First-principles data

Task: estimate the MACE-MPA-0 (machine-learned potential) result for MgCd₄ZnSe₆ (Pm, No. 6).
Answer: G_Hill 15.04 GPa, isotropic Young's modulus in the Voigt–Reuss–Hill (VRH) scheme 40.34 GPa, Poisson's ratio (Voigt–Reuss–Hill average) 0.341, longitudinal wave velocity of the polycrystalline aggregate 3.565 km s⁻¹, polycrystalline shear wave velocity 1.749 km s⁻¹ and Debye temperature from elastic wave velocities 191.4 K

Q: What does PET-OMAD-S (machine-learned potential) give for NbWO₄ (I4̄m2, No. 119)?
A: The G_Hill is 72.08 GPa, the isotropic Young's modulus in the Voigt–Reuss–Hill (VRH) scheme is 194.0 GPa, the second-order elastic constant C11 is 713.3 GPa, the second-order elastic constant C12 is 87.28 GPa, the second-order elastic constant C13 is 35.38 GPa and the second-order elastic constant C33 is 309.2 GPa.